Computed values

Formula, Space group, System, Functional, Remark, Result, measured
HfSi(210) surface, Pnma, "outer planes as cut: Si2/Hf2/Hf2/Si2 at depths of 0.0/0.2/0.7/0.8 Å, axes: 6.9 × 3.8 × 5.2 Å", r2SCAN+rVV10//rev-vdW-DF2, not checked against measurements, work function 4.3 eV, -
Si, -, "Y_Si center, net spin 0 μB at charge +1 and 1 μB at charge 0", HISS, such values missed their lab check, vertical emission energy if radiative (electron capture at charge +1) 0.91 eV; vertical photoionization energy (hole release from charge +1) 0.51 eV, -
Cu, Fm-3m, neutral Cu vacancy, DFT (r2SCAN), not checked against measurements, formation energy 1.2 eV, "Cu (Fm-3m): vacancy formation energy 1.17 eV (monovacancy, trapping model analysis, positron annihilation)"
clean tungsten (110) surface, -, "reaction Mo(CO)6 → Mo(CO)5* + CO* at a full inhibitor layer of (dimethylamino)trimethylsilane (bound by SiMe3(NMe2) → SiC5H14N* + ½ H2; 2.0 per nm²), 1.48 nm² cell, gas at 10 Pa", transition-state theory on rev-vdW-DF2//r2SCAN+rVV10, "not checked against measurements; from a constrained structure, not a true saddle; the inhibitors move aside, over an unknown barrier; the rate leaves out the wait in a deeper state, so may be far too fast; the top may be a constrained point on the way into the layer; with estimated vibrations", "log10 of the net rate per site in s⁻¹, ignoring competing reactions (150 °C) -0.2; log10 of the net rate per site in s⁻¹, ignoring competing reactions (250 °C) -0.6; log10 of the net rate per site in s⁻¹, ignoring competing reactions (350 °C) -0.8", -
gas-phase dissociative electron attachment e⁻ + GaF3(PMe3) → GaF3⁻ + PMe3, -, -, ωB97M-V//ωB97X-D3(BJ), not checked against measurements, thermochemical threshold energy at 0 K -0.21 eV, -
gaseous Ru(dmbd)⁻, -, "doublet, anion of: (2,3-dimethylbutadiene)ruthenium", ωB97X-D3(BJ), -, zero-point energy 3.882 eV, -
OH-covered wurtzite CoO(0001) (5.7 bridging OH/nm²) as a model for the native oxide on Co, -, "reaction [C2H3O2]* + Ru(tmm)(CO)3 → [C2H3O2]Ru(tmm)(CO)2* + CO (Ru(tmm)(CO)3 = tricarbonyl(trimethylenemethane)ruthenium) at a full inhibitor layer of acetic acid (bound by AcOH + OH* → C2H3O2* + H2O; 5.7 per nm²), 1.40 nm² cell, gas at 10 Pa", transition-state theory on rev-vdW-DF2//r2SCAN+rVV10, not checked against measurements; an unconfirmed saddle; this method nearly closes the oxide's gap; with estimated vibrations, "log10 of the net rate per site in s⁻¹, ignoring competing reactions (150 °C) -23.0; log10 of the net rate per site in s⁻¹, ignoring competing reactions (250 °C) -18.7; log10 of the net rate per site in s⁻¹, ignoring competing reactions (350 °C) -15.8", -
gas-phase reaction GeMe(OH)3 → Ge(OH)3 + Me, -, -, a collision-limit estimate on CCSD(T)//PBE0-D3(BJ), not checked against measurements, log10 of an upper bound on the high-pressure rate constant in s⁻¹ (200 °C) -20.0; log10 of an upper bound on the high-pressure rate constant in s⁻¹ (300 °C) -13.2; log10 of an upper bound on the high-pressure rate constant in s⁻¹ (400 °C) -8.5, -
Ga-Zn-O in the amorphous phase (Ga:Zn at. ratio 1:2), -, "O atom (bonded to 1 Ga and 2 Zn; to 2 Ga and 2 Zn without the defect; 3.02 Å from the defect) at an O vacancy holding two H (charge 0; as two H on metals; the missing O was bonded to 2 Ga and 1 Zn; nearest metals Ga at 1.8 Å, Zn at 2.0 Å, Zn at 2.5 Å, Zn at 2.6 Å and Zn at 3.5 Å)", DFT (r2SCAN), not checked against measurements; a learned potential made the glass; includes a lasting rearrangement of the glass; with the core hole its sign may differ, initial-state O 1s binding-energy shift (relative to its element's mean in the defect-free film) -0.09 eV; initial-state O 1s binding-energy shift (relative to the same atom without the defect) -0.35 eV, -
Pt, Fm-3m, "O_i center, under 1 bar each of H2O and H2, if no compound forms", PBEsol on rescaled r2SCAN geometries, "the same calculation in r2SCAN missed its lab check on heats of solution; run without spin, though r2SCAN would give the crystal moments", log10 of the solubility in O atoms per host atom (100 °C) -57.7; log10 of the solubility in O atoms per host atom (400 °C) -32.9; log10 of the solubility in O atoms per host atom (800 °C) -21.2, -
a-In–Ga–Zn–O with cation ratio In:Ga:Zn = 1:2:1, -, "O atom (bonded to 3 Ga; 2.96 Å from the defect) at interstitial H (charge -1; as a hydroxyl; nearest metals Ga at 2.4 Å, In at 2.5 Å, Ga at 3.0 Å, In at 3.3 Å and Ga at 3.3 Å)", HSE06 on r2SCAN geometries, "such values missed their lab check; a learned potential made the glass; metals trap two of the electrons, and in HSE06 such forms are almost never as stable as charge +1; includes a lasting rearrangement of the glass", quadrupole coupling C_Q of ¹⁷O 5.87 MHz, -
TiSi2, Fddd, Ru_Si center, optB86b-vdW on r2SCAN geometries, not checked against measurements, solution energy (against bulk Ru and bulk Si) 1.33 eV, -
gas-phase dissociation triaz⁺ → CH3CHNNNCH(CH3)2 + CH3⁺, -, "parent molecule: the neutral radical of the 1,3-diisopropyltriazenido ligand", ωB97M-V//ωB97X-D3(BJ), not checked against measurements, dissociation energy at 0 K 4.30 eV, -
HfO2 in the monoclinic P21/c phase with cation-site fractions of 3.12% La and 3.12% Sc and a compensating O-site vacancy fraction of 1.56%, -, "stress-free, one quasi-random Hf30LaScO63 cell", r2SCAN+rVV10, not checked against measurements, energy relative to the polar Pca21 phase -29.3 meV per formula unit, -
an isolated pair of neutral Se and Cd atoms, -, "lowest electronic state found, classical scattering by the repulsive part of the potential, Cd striking Se at rest, by laboratory energy", scalar-relativistic r2SCAN, not checked against measurements, nuclear stopping cross section (at 242 eV) 536 eV Å²; nuclear stopping cross section (at 727 eV) 1040 eV Å²; nuclear stopping cross section (at 2423 eV) 1960 eV Å²; nuclear stopping cross section (at 7270 eV) 3060 eV Å², -
"loss of one N atom from adsorbed CCN to the Ni/Si-terminated NiSi(111) surface, leaving C2* and N*", -, -, harmonic transition-state theory on rev-vdW-DF2, this method missed its lab check on barriers, "log10 of the forward rate constant in s⁻¹ (200 °C) -3.8; log10 of the forward rate constant in s⁻¹ (300 °C) -0.7; log10 of the forward rate constant in s⁻¹ (400 °C) 1.5; log10 of the backward rate constant in s⁻¹ (300 °C, per site at unit coverages) 1.5", -